Calculated properties

AgSnGaF6 [P3], -1.5% biaxial strain in the (0001) plane | r2SCAN+rVV10 | mean atomic volume: 12.7 Å^3/atom
Al2MoNbTi [No. 2] | PET-OMAD-S (machine-learned potential) | mean atomic volume: 15.8 Å^3/atom
As7BIn6 [No. 160] | MACE-MPA-0 (machine-learned potential) | mean atomic volume: 27.6 Å^3/atom
CsSn4Bi3 [P4/mmm] | r²SCAN | mean atomic volume: 37.2 Å^3/atom
AsCo3 [No. 223] | GGA-PBEsol | mean atomic volume: 11.3 Å^3/atom
SrZnGe2O6 [R-3] | r²SCAN | mean atomic volume: 13.2 Å^3/atom
AlGaHf6 [No. 187] | r²SCAN | mean atomic volume: 20.0 Å^3/atom
Li4NbO12Ta3 [No. 229] | GGA-PBEsol | mean atomic volume: 12.0 Å^3/atom
Cl6CsHgIn [No. 149] | SCAN | mean atomic volume: 34.2 Å^3/atom
Ag2In2GaSn3 [C222] | HSE (remark: doubtful: it relaxed to a cell whose proportions differ from the given one's by over 8%) | mean atomic volume: 23.5 Å^3/atom
Al7P4Sb3 [No. 160] | r²SCAN | mean atomic volume: 24.1 Å^3/atom
InO6V2 [No. 12] | r²SCAN | mean atomic volume: 11.4 Å^3/atom